hybrid DFT (HSE06) run on alpha-Al2O3 [R-3c], interstitial Ni, charge -1, spin 1/2, about C1 symmetry, nucleus: Al with 6 O at 1.91 to 2.01 Å and 1 Ni at 2.22 Å, 2.22 Å from the atom with the most spin (remark: this charge is never the stable one; the isotropic part lacks core polarization) finished: principal ²⁷Al hyperfine value (smallest in size) = 154 MHz, principal ²⁷Al hyperfine value (middle in size) = 154 MHz, principal ²⁷Al hyperfine value (largest in size) = 175 MHz
hybrid DFT (HSE06) run on AlN, Hf–vacancy defect pair (HfAl–VN), charge +1, spin 1/2, about Cs symmetry, nucleus: Al with 3 N at 1.88 to 1.91 Å, 3.01 Å from the atom with the most spin, mean of 2 alike (remark: the isotropic part lacks core polarization) finished: principal ²⁷Al hyperfine value (smallest in size) = 129 MHz, principal ²⁷Al hyperfine value (middle in size) = 130 MHz, principal ²⁷Al hyperfine value (largest in size) = 170 MHz